Simulation summary

According to DD-RSH-CAM, the point defect Ag_Pb in Pb2ZrTiO6 (PZT 50/50) (R3m, #160) (substitutional site 3a, coordination number 9 with O ligands, mean bond length at the site 2.77 Å) (remark: a charge may not be stable; this method missed its lab check on levels) has a zero-phonon transition energy for hole capture by the q = -2 defect of 3.34 eV, a lattice relaxation energy for hole capture by the -2 charge state of 1.01 eV, an avg. phonon energy (h⁺ capture at q = -2) of 80 meV, a crossing-point barrier for nonradiative multiphonon hole capture by the center in charge state -2 of 1.34 eV, a luminescence peak if a centre of charge -2 captures a hole radiatively of 2.33 eV and a photoluminescence linewidth at 300 K for recombination of a valence-band hole with the defect in charge state -2 of 0.70 eV.

At the HSE06 hybrid DFT level, the point defect Fe_i in ordered In0.25Al0.75As (P-43m, #215) (ordered alloy) (remark: a lower state may be missing; this method missed its lab check on levels) shows an E_ZPL (electron capture, initial charge +2) of 1.47 eV, an E_rel (e⁻ capture at q = +2) of 0.14 eV, an average phonon energy for electron capture in charge state +2 of 30 meV, a classical ΔE_b for nonradiative electron capture at charge +2 of 3.07 eV, a PL peak position for radiative electron capture by the +2 charge state of 1.32 eV and a FWHM at 300 K of the luminescence from electron capture by a centre of charge +2 of 0.21 eV.

At the HSE06 hybrid DFT level, the point defect Pb_Ga in cubic gallium(III) phosphide (remark: this method missed its lab check on levels) shows a zero-phonon transition energy for hole capture by the q = 0 defect of 1.68 eV, a lattice relaxation energy for hole capture by the 0 charge state of 0.24 eV, an avg. phonon energy (h⁺ capture at q = 0) of 38 meV, a lower bound on the HR factor for hole capture at charge 0 of 6.3, a crossing-point barrier for nonradiative multiphonon hole capture by the center in charge state 0 of 2.16 eV and a luminescence peak if a centre of charge 0 captures a hole radiatively of 1.44 eV.

According to r2SCAN with HSE06 band edges, the point defect Sb_P in ordered In0.25Al0.75P (P-43m, #215) (ordered alloy) has an E_ZPL (electron capture, initial charge +1) of 2.21 eV, an E_rel (e⁻ capture at q = +1) of 0.18 eV, an average phonon energy for electron capture in charge state +1 of 33 meV, a lower bound to the Huang-Rhys S factor for electron capture at a centre in charge state +1 of 5.5, a classical ΔE_b for nonradiative electron capture at charge +1 of 5.77 eV and a FWHM at 300 K of the luminescence from electron capture by a centre of charge +1 of 0.24 eV.

According to r2SCAN with HSE06 band edges, the point defect Au_B in Al7BN8 (Cm, #8) (ordered alloy) has an E_ZPL (electron capture, initial charge -1) of 2.54 eV, an E_rel (e⁻ capture at q = -1) of 0.67 eV, an average phonon energy for electron capture in charge state -1 of 73 meV, a lower bound to the Huang-Rhys S factor for electron capture at a centre in charge state -1 of 9.2, a classical ΔE_b for nonradiative electron capture at charge -1 of 1.30 eV and a FWHM at 300 K of the luminescence from electron capture by a centre of charge -1 of 0.55 eV.

According to r2SCAN+rVV10 with HSE06 band edges, the point defect P_i in B1 lead(II) sulfide (remark: a lower state may be missing; this method missed its lab check on levels) has an E_ZPL (electron capture, initial charge 0) of 0.50 eV, an E_rel (e⁻ capture at q = 0) of 0.22 eV, an average phonon energy for electron capture in charge state 0 of 20 meV, a classical ΔE_b for nonradiative electron capture at charge 0 of 0.09 eV and a FWHM at 300 K of the luminescence from electron capture by a centre of charge 0 of 0.26 eV.

At the HSE06 hybrid DFT level, the point defect Ba_Li in rhombohedral LN (R3c, #161) (remark: this method missed its lab check on levels) shows a zero-phonon transition energy for hole capture by the q = 0 defect of 4.54 eV, a lattice relaxation energy for hole capture by the 0 charge state of 0.51 eV, an avg. phonon energy (h⁺ capture at q = 0) of 56 meV, a lower bound on the HR factor for hole capture at charge 0 of 9.2, a crossing-point barrier for nonradiative multiphonon hole capture by the center in charge state 0 of 7.96 eV and a luminescence peak if a centre of charge 0 captures a hole radiatively of 4.03 eV.

At the r2SCAN+rVV10 with HSE06 band edges level, the point defect Ti_Bi in BiSbTe3 (P2/m, #10) (ordered alloy) (remark: an unsure finite-size correction; this method missed its lab check on levels) shows a zero-phonon transition energy for hole capture by the q = 0 defect of 0.36 eV, a lattice relaxation energy for hole capture by the 0 charge state of 0.13 eV, an avg. phonon energy (h⁺ capture at q = 0) of 14 meV, a lower bound on the HR factor for hole capture at charge 0 of 9.6, a crossing-point barrier for nonradiative multiphonon hole capture by the center in charge state 0 of 0.09 eV and a photoluminescence linewidth at 300 K for recombination of a valence-band hole with the defect in charge state 0 of 0.20 eV.

At the r2SCAN with HSE06 band edges level, Sn on P's site in Ga3AlP4 (P-43m) (an ordered alloy) (remark: this method missed its lab check on levels) shows an E_ZPL (electron capture, initial charge 0) of 1.50 eV, an E_rel (e⁻ capture at q = 0) of 0.25 eV, an average phonon energy for electron capture in charge state 0 of 37 meV, a lower bound to the Huang-Rhys S factor for electron capture at a centre in charge state 0 of 6.7, a classical ΔE_b for nonradiative electron capture at charge 0 of 1.59 eV and a FWHM at 300 K of the luminescence from electron capture by a centre of charge 0 of 0.29 eV.

According to HSE06 hybrid DFT, the point defect Pd_Cd in zinc-blende cadmium telluride has an E_ZPL (electron capture, initial charge 0) of 0.84 eV, an E_rel (e⁻ capture at q = 0) of 0.19 eV, an average phonon energy for electron capture in charge state 0 of 14 meV, a lower bound to the Huang-Rhys S factor for electron capture at a centre in charge state 0 of 14.1, a classical ΔE_b for nonradiative electron capture at charge 0 of 0.54 eV and a PL peak position for radiative electron capture by the 0 charge state of 0.64 eV.

At the DD-RSH-CAM level, the point defect Cr_Cd in ordered Mg0.75Cd0.25Te (P-43m, #215) (ordered alloy) (remark: this method missed its lab check on levels) shows a zero-phonon transition energy for hole capture by the q = -1 defect of 2.51 eV, a lattice relaxation energy for hole capture by the -1 charge state of 0.21 eV, an avg. phonon energy (h⁺ capture at q = -1) of 30 meV, a lower bound on the HR factor for hole capture at charge -1 of 7.2, a crossing-point barrier for nonradiative multiphonon hole capture by the center in charge state -1 of 6.21 eV and a luminescence peak if a centre of charge -1 captures a hole radiatively of 2.30 eV.

According to r2SCAN with HSE06 band edges, interstitial Ni in zinc-blende CdS (F-43m) (remark: a lower state may be missing) has an E_ZPL (electron capture, initial charge +2) of 1.36 eV, an E_rel (e⁻ capture at q = +2) of 0.50 eV, an average phonon energy for electron capture in charge state +2 of 16 meV, a lower bound to the Huang-Rhys S factor for electron capture at a centre in charge state +2 of 30.4, a classical ΔE_b for nonradiative electron capture at charge +2 of 0.36 eV and a FWHM at 300 K of the luminescence from electron capture by a centre of charge +2 of 0.39 eV.

At the HSE06 hybrid DFT level, Al-site Bi in B3 AlSb shows an E_ZPL (electron capture, initial charge +1) of 1.08 eV.

At the DD-RSH-CAM level, Y on Zn's site in Zn4SeS3 (P-43m) (an ordered alloy) (remark: a charge may not be stable; this method missed its lab check on levels) shows a zero-phonon transition energy for hole capture by the q = 0 defect of 3.46 eV, a lattice relaxation energy for hole capture by the 0 charge state of 0.73 eV, an avg. phonon energy (h⁺ capture at q = 0) of 26 meV, a lower bound on the HR factor for hole capture at charge 0 of 28.0, a crossing-point barrier for nonradiative multiphonon hole capture by the center in charge state 0 of 2.56 eV and a luminescence peak if a centre of charge 0 captures a hole radiatively of 2.73 eV.

According to HSE06 hybrid DFT, interstitial Ta in GaAlSb2 (P-4m2) (an ordered alloy) (remark: a lower state may be missing; this method missed its lab check on levels) has an E_ZPL (electron capture, initial charge +2) of 0.60 eV, an E_rel (e⁻ capture at q = +2) of 0.11 eV, an average phonon energy for electron capture in charge state +2 of 21 meV, a lower bound to the Huang-Rhys S factor for electron capture at a centre in charge state +2 of 5.3, a classical ΔE_b for nonradiative electron capture at charge +2 of 0.55 eV and a PL peak position for radiative electron capture by the +2 charge state of 0.49 eV.

At the HSE06 hybrid DFT level, the point defect Zn_i in 2H-molybdenum disulphide (P63/mmc, #194) (remark: a lower state may be missing; this method missed its lab check on levels) shows an E_ZPL (electron capture, initial charge +2) of 0.78 eV and a PL peak position for radiative electron capture by the +2 charge state of 0.75 eV.

According to HSE06 hybrid DFT, Fe on Li's site in ferroelectric LiTaO3 (R3c) (remark: this method missed its lab check on levels) has a zero-phonon transition energy for hole capture by the q = +1 defect of 3.11 eV, a lattice relaxation energy for hole capture by the +1 charge state of 1.08 eV, an avg. phonon energy (h⁺ capture at q = +1) of 70 meV, a lower bound on the HR factor for hole capture at charge +1 of 15.3, a crossing-point barrier for nonradiative multiphonon hole capture by the center in charge state +1 of 0.96 eV and a luminescence peak if a centre of charge +1 captures a hole radiatively of 2.04 eV.

According to r2SCAN with HSE06 band edges + a polaron self-interaction correction, the point defect Sr_Si in zircon-type ZrSiO4 (remark: a charge may not be stable) has an E_ZPL (electron capture, initial charge -1) of 3.87 eV, an E_rel (e⁻ capture at q = -1) of 1.63 eV, an average phonon energy for electron capture in charge state -1 of 77 meV, a classical ΔE_b for nonradiative electron capture at charge -1 of 0.77 eV and a FWHM at 300 K of the luminescence from electron capture by a centre of charge -1 of 0.88 eV.

At the HSE06 hybrid DFT level, Si on P's site in InAlP2 (P-4m2) (remark: not checked against measurements) shows an E_ZPL (electron capture, initial charge 0) of 1.64 eV, an E_rel (e⁻ capture at q = 0) of 0.29 eV, an average phonon energy for electron capture in charge state 0 of 33 meV, a lower bound to the Huang-Rhys S factor for electron capture at a centre in charge state 0 of 8.7, a classical ΔE_b for nonradiative electron capture at charge 0 of 1.58 eV and a PL peak position for radiative electron capture by the 0 charge state of 1.35 eV.

At the r2SCAN+rVV10 with HSE06 band edges level, Sn on Mo's site in 2H-MoTe2 (P63/mmc) shows an E_ZPL (electron capture, initial charge 0) of 0.61 eV, an E_rel (e⁻ capture at q = 0) of 0.01 eV and a FWHM at 300 K of the luminescence from electron capture by a centre of charge 0 of 0.07 eV.

At the DD-RSH-CAM level, the point defect Nb_Bi in tellurobismuthite (bismuth(III) telluride) (remark: a charge may not be stable; this method missed its lab check on levels) shows an E_ZPL (electron capture, initial charge +1) of 0.44 eV, an E_rel (e⁻ capture at q = +1) of 0.12 eV, a PL peak position for radiative electron capture by the +1 charge state of 0.32 eV and a FWHM at 300 K of the luminescence from electron capture by a centre of charge +1 of 0.18 eV.

According to DD-RSH-CAM, interstitial N in trigonal Te (P3121) (remark: an unsure finite-size correction; a lower state may be missing; this method missed its lab check on levels) has an E_ZPL (electron capture, initial charge 0) of 0.23 eV.

According to HSE06 hybrid DFT, the point defect Sb_Se in ordered Mg0.5Zn0.5Se (P-4m2, #115) (ordered alloy) (remark: not checked against measurements) has a zero-phonon transition energy for hole capture by the q = -1 defect of 1.58 eV, a lattice relaxation energy for hole capture by the -1 charge state of 0.45 eV, an avg. phonon energy (h⁺ capture at q = -1) of 29 meV, a lower bound on the HR factor for hole capture at charge -1 of 15.6, a crossing-point barrier for nonradiative multiphonon hole capture by the center in charge state -1 of 0.71 eV and a luminescence peak if a centre of charge -1 captures a hole radiatively of 1.13 eV.

At the HSE06 hybrid DFT level, the point defect Cr_Zn in ordered Mg0.5Zn0.5O (Pmc21, #26) (ordered alloy) (remark: this method missed its lab check on levels) shows an E_ZPL (electron capture, initial charge +2) of 2.19 eV, an E_rel (e⁻ capture at q = +2) of 1.42 eV, an average phonon energy for electron capture in charge state +2 of 83 meV, a lower bound to the Huang-Rhys S factor for electron capture at a centre in charge state +2 of 17.0 and a classical ΔE_b for nonradiative electron capture at charge +2 of 0.11 eV.

At the r2SCAN with HSE06 band edges level, the point defect Mn_i in FeSi-type ruthenium monosilicide (P213, #198) (remark: an unsure finite-size correction; a lower state may be missing; a charge may not be stable; this method missed its lab check on levels) shows a zero-phonon transition energy for hole capture by the q = -1 defect of 0.55 eV.

According to HSE06 hybrid DFT, Ta on Al's site in luzonite Ga3AlAs4 (P-43m) (an ordered alloy) has an E_ZPL (electron capture, initial charge +1) of 0.99 eV, an E_rel (e⁻ capture at q = +1) of 0.10 eV, a PL peak position for radiative electron capture by the +1 charge state of 0.89 eV and a FWHM at 300 K of the luminescence from electron capture by a centre of charge +1 of 0.17 eV.

At the r2SCAN+rVV10 with HSE06 band edges level, the point defect Pb_Mo in 2H-molybdenum diselenide (P63/mmc, #194) shows an E_ZPL (electron capture, initial charge 0) of 0.84 eV, an E_rel (e⁻ capture at q = 0) of 0.03 eV and a FWHM at 300 K of the luminescence from electron capture by a centre of charge 0 of 0.10 eV.

At the DD-RSH-CAM level, the point defect Br_Sb in zinc-blende gallium antimonide (remark: an unsure finite-size correction) shows a zero-phonon transition energy for hole capture by the q = +1 defect of 0.52 eV, a lattice relaxation energy for hole capture by the +1 charge state of 0.13 eV, an avg. phonon energy (h⁺ capture at q = +1) of 19 meV, a lower bound on the HR factor for hole capture at charge +1 of 7.2, a crossing-point barrier for nonradiative multiphonon hole capture by the center in charge state +1 of 0.28 eV and a luminescence peak if a centre of charge +1 captures a hole radiatively of 0.38 eV.

At the DD-RSH-CAM level, the point defect Mn_i in ordered Hf0.5Zr0.5O2 (P-1, #2) (ordered alloy) (remark: a lower state may be missing; this method missed its lab check on levels) shows a zero-phonon transition energy for hole capture by the q = +2 defect of 3.35 eV, a lattice relaxation energy for hole capture by the +2 charge state of 1.15 eV, a luminescence peak if a centre of charge +2 captures a hole radiatively of 2.20 eV and a photoluminescence linewidth at 300 K for recombination of a valence-band hole with the defect in charge state +2 of 0.69 eV.

According to DD-RSH-CAM, the point defect Sc_Ba in tetragonal BTO (P4mm, #99) (remark: the perfect host is probably unstable at 0 K; this method missed its lab check on levels) has a zero-phonon transition energy for hole capture by the q = 0 defect of 3.68 eV, a lattice relaxation energy for hole capture by the 0 charge state of 1.16 eV, an avg. phonon energy (h⁺ capture at q = 0) of 84 meV, a lower bound on the HR factor for hole capture at charge 0 of 13.7, a crossing-point barrier for nonradiative multiphonon hole capture by the center in charge state 0 of 1.38 eV and a luminescence peak if a centre of charge 0 captures a hole radiatively of 2.52 eV.

At the r2SCAN with HSE06 band edges level, the point defect P_O in tetragonal PTO (P4mm, #99) (Wyckoff 2c, CN = 2 (Ti), d_avg = 1.97 Å) (remark: this method missed its lab check on levels) shows an E_ZPL (electron capture, initial charge 0) of 1.65 eV, an E_rel (e⁻ capture at q = 0) of 0.54 eV, an average phonon energy for electron capture in charge state 0 of 52 meV, a lower bound to the Huang-Rhys S factor for electron capture at a centre in charge state 0 of 10.4, a classical ΔE_b for nonradiative electron capture at charge 0 of 0.56 eV and a FWHM at 300 K of the luminescence from electron capture by a centre of charge 0 of 0.45 eV.

At the DD-RSH-CAM level, the point defect Pd_Ge in ordered GeSe0.25S0.75 (P-1, #2) (ordered alloy, Wyckoff position 2i with 2 S and 1 Se neighbors at an average distance of 2.48 Å) shows a zero-phonon transition energy for hole capture by the q = -2 defect of 1.00 eV, a lattice relaxation energy for hole capture by the -2 charge state of 0.54 eV, an avg. phonon energy (h⁺ capture at q = -2) of 18 meV, a lower bound on the HR factor for hole capture at charge -2 of 30.6, a crossing-point barrier for nonradiative multiphonon hole capture by the center in charge state -2 of 0.10 eV and a luminescence peak if a centre of charge -2 captures a hole radiatively of 0.47 eV.